Simulation summary

Calculations on the reaction O-H* + Cu(dmap)2 → O-Cu(dmap)* + Hdmap (Cu(dmap)2 = bis(1-dimethylamino-2-propoxo)copper) on methylated amorphous SiO2 (a model of SiOCH), with 2.8 Si-CH3 and 1.4 OH per nm² (1.45 nm² cell) with r2SCAN+rVV10 (remark: one patch of a glass that a learned potential made; the slab may have a lower form) yield a Cu-O distance of the bond formed in the reaction, in the product geometry of 1.80 Å.